DFT results

Q: What does SevenNet-l3i5+D3(BJ) (machine-learned potential) give for bromoform (CHBr3) (P63)?
A: The lowest optical phonon at the zone centre (negative if imaginary) is 23.48 cm⁻¹.

Task: estimate the MACE-MPA-0 (machine-learned potential) result for In7PAs6 (R3m).
Answer: lowest optical phonon at the zone centre (negative if imaginary) 23.47 cm⁻¹

Q: What does rev-vdW-DF2 give for Sb2S2Se (R-3m)?
A: The lowest optical phonon at the zone centre (negative if imaginary) is 56.50 cm⁻¹.

Task: estimate the MACE-MPA-0 (machine-learned potential) result for tetragonal AgGaMn$_{2}$Te$_{4}$ (I$\bar{4}$2m, tetragonal) (remark: not the ground state).
Answer: lowest optical phonon at the zone centre (negative if imaginary) 41.29 cm⁻¹

Q: What does PET-OMat-S (machine-learned potential) give for tetragonal AlCo$_{2}$GaPd$_{2}$Re$_{2}$ (P$\bar{4}$m2, tetragonal)?
A: The lowest optical phonon at the zone centre (negative if imaginary) is 75.14 cm⁻¹.

Task: estimate the HSE06+D3(BJ) result for triclinic C$_{6}$H$_{10}$N$_{22}$O$_{4}$ (P$\bar{1}$, triclinic) (under 3 GPa pressure).
Answer: lowest optical phonon at the zone centre (negative if imaginary) 63.42 cm⁻¹

Q: What does SevenNet-0 (machine-learned potential) give for orthorhombic B$_{4}$Co$_{2}$Ta (Immm, orthorhombic)?
A: The lowest optical phonon at the zone centre (negative if imaginary) is 93.67 cm⁻¹.

Task: estimate the MACE-MPA-0 (machine-learned potential) result for tetragonal MoW$_{8}$ (I4/mmm, tetragonal).
Answer: lowest optical phonon at the zone centre (negative if imaginary) 118.8 cm⁻¹

Q: What does CHGNet 0.3.0 (machine-learned potential) give for BaHfAs2O8 (P-3m1)?
A: The lowest optical phonon at the zone centre (negative if imaginary) is 23.58 cm⁻¹.

Q: What does PET-OMAD-S (machine-learned potential) give for BaCuGa2 (Cmcm)?
A: The lowest optical phonon at the zone centre (negative if imaginary) is 55.43 cm⁻¹.

Q: What does PET-MAD-S 1.6 (machine-learned potential) give for rhombohedral Cd$_{5}$Se$_{6}$Te$_{2}$Zn$_{3}$ (R3m, rhombohedral)?
A: The lowest optical phonon at the zone centre (negative if imaginary) is 17.78 cm⁻¹.

Task: estimate the PET-MAD-S 1.6 (machine-learned potential) result for tetragonal AlCu$_{4}$Mg$_{3}$ (I4/mmm, tetragonal).
Answer: lowest optical phonon at the zone centre (negative if imaginary) 67.26 cm⁻¹

Task: estimate the PBEsol result for tetragonal CdPdSr$_{2}$ (P4/mmm, tetragonal).
Answer: lowest optical phonon at the zone centre (negative if imaginary) 62.61 cm⁻¹

Task: estimate the PET-OMat-S (machine-learned potential) result for rhombohedral AgPtSn$_{6}$ (R$\bar{3}$, rhombohedral).
Answer: lowest optical phonon at the zone centre (negative if imaginary) 39.37 cm⁻¹

Task: estimate the MACE-MPA-0 (machine-learned potential) result for Hf3TaNi4 (P4/mmm).
Answer: lowest optical phonon at the zone centre (negative if imaginary) 39.99 cm⁻¹

Q: What does PBEsol give for orthorhombic CoFePd (Pnma, orthorhombic)?
A: The lowest optical phonon at the zone centre (negative if imaginary) is 80.71 cm⁻¹.

Q: What does MACE-MPA-0 (machine-learned potential) give for YZr2Co3 (P4/mmm)?
A: The lowest optical phonon at the zone centre (negative if imaginary) is 58.24 cm⁻¹.

Q: What does r2SCAN give for tetragonal Ag$_{2}$CrPt$_{9}$ (P4/mmm, tetragonal) (remark: doubtful)?
A: The lowest optical phonon at the zone centre (negative if imaginary) is 51.05 cm⁻¹.

Q: What does MACE-MPA-0 (machine-learned potential) give for tetragonal CoGa$_{2}$Ir (P4/mmm, tetragonal)?
A: The lowest optical phonon at the zone centre (negative if imaginary) is 103.5 cm⁻¹.

Q: What does PBEsol give for Sr2ScAuO6 (Fm-3m)?
A: The lowest optical phonon at the zone centre (negative if imaginary) is -149.2 cm⁻¹, the mean electronic relative permittivity is 5.950, the long-wavelength refractive index (mean over directions) is 2.439 and the birefringence (extraordinary less ordinary index) is 0.000.

Task: estimate the MACE-MPA-0 (machine-learned potential) result for rhombohedral La$_{2}$Ni$_{3}$Pt (R$\bar{3}$m, rhombohedral).
Answer: lowest optical phonon at the zone centre (negative if imaginary) 60.43 cm⁻¹

Q: What does SevenNet-0 (machine-learned potential) give for hexagonal CoNbPb (P$\bar{6}$2m, hexagonal)?
A: The lowest optical phonon at the zone centre (negative if imaginary) is -73.62 cm⁻¹.

Task: estimate the PET-OMAD-S (machine-learned potential) result for tetragonal HfPt$_{4}$Sb$_{4}$Zr$_{2}$ (I$\bar{4}$2m, tetragonal).
Answer: lowest optical phonon at the zone centre (negative if imaginary) 75.72 cm⁻¹

Q: What does HSE06 give for rhombohedral Al$_{3}$CuNb$_{2}$ (R$\bar{3}$m, rhombohedral)?
A: The lowest optical phonon at the zone centre (negative if imaginary) is 135.2 cm⁻¹.